Calculations on CoTiSi (space group P-62m) (-4.5% biaxial strain in (10-10), no Poisson relaxation) with PBEsol yield a calculated band gap of 0.00 eV. With r2SCAN+rVV10, we obtain for C5FeO5 (space group C2/c) (under 1.5 GPa) a mean electron effective mass of 3.48 electron masses. Calculations on Pt2RuTiSi5 (space group P3m1) with r2SCAN yield a density of 7.882 g/cm³, a mean distance to the nearest neighbour of 2.460 Å, a lattice constant a of 4.004 Å, a lattice constant c of 10.31 Å and a mean distance from the Pt site to its 8 nearest neighbours of 2.515 Å. Calculations on Hf4ZrSe8Te2 (space group P3m1) with HSE06 (remark: doubtful: it includes the strain energy of another functional's geometry) yield a formation energy of -1.43 eV per atom.